First-principles data

crystal	system	method	remark	local magnetic moment on the Mo atom from Hirshfeld partitioning [Bohr magnetons]	N↑ − N↓ [Bohr magnetons]
one Mo atom on free-standing pristine graphene sheet under 2% biaxial tension	where it lands	r2SCAN+rVV10	the spin state depends on the k-mesh	5.30	6